Q: What does HSE06 give for Fe at the Mo position in a sheet of ZnMoF6 (1/4 substitution)?
A: The conduction band minimum below the vacuum level is 7.53 eV.

Q: What does HSE06+D3 give for Sc4Te3SeCl4 [Fmm2]?
A: The average distance from Te to its 4 nearest neighbors is 2.894 angstrom.

Q: What does PBEsol give for neutral antisite As on the Ga sublattice (site 2 of 4) in orthorhombic Ga8PAs7 [Fmm2, #42] (relative to the pure elements, supercell of 32 atoms)?
A: The formation energy is 2.10 eV.

Task: estimate the r²SCAN result for the trigonal BaSn2Te3(10-10) surface [P-3m1, #164] (15.9 Å thick layer).
Answer: calculated minimum direct band gap 0.809 eV

Q: What does r²SCAN give for the orthorhombic Fe2CoNi3(010) surface [Cmmm, #65] (5.2 Å thick layer)?
A: The density of electronic states g(E) within roughly 0.2 eV on either side of the Fermi level is 0.872 states/eV per atom and the maximum site-projected spin moment is 3.263 μ_B.

Q: What does r²SCAN give for the (10-10) surface of LaPdHg [P-62m] (20.0 Å film)?
A: The mean NN distance is 2.926 angstrom, the vertical distance between the film's topmost and bottommost nuclei is 18.42 angstrom and the minimum nearest-neighbour distance is 2.822 angstrom.

Task: estimate the HSE06 result for the tetragonal MgAg2Cu(100) surface [I-4m2, #119] (9.8 Å thick layer).
Answer: work function φ 3.84 eV

Q: What does r2SCAN+D3(BJ)+SOC give for a neutral missing N atom (site 2 of 3) in orthorhombic LuTaN2O [Pmc2_1, #26] (relative to the pure elements, supercell of 40 atoms) (remark: doubtful: it includes the strain energy of another functional's geometry)?
A: The formation energy is 3.91 eV.

Q: What does r²SCAN give for weissbergite (TlSbS2) [P-1]?
A: The E_f is -0.44 eV atom⁻¹.

Q: What does PBEsol give for Li at the Pb position in tetragonal PbO [I4/m, #87] (1/12 substitution) (remark: doubtful: it includes the strain energy of another functional's geometry)?
A: The substitution energy is -0.75 eV.

Task: estimate the r2SCAN+rVV10 result for hexagonal Ti2WMoTe8 [P-6m2, #187].
Answer: a-axis lattice constant 3.639 angstrom and lattice parameter c 28.01 angstrom

Task: estimate the LDA result for the hexagonal MgPbSSe(11-20) surface [P-6m2, #187] (4.0 Å thick layer).
Answer: conduction band minimum below the vacuum level 3.56 eV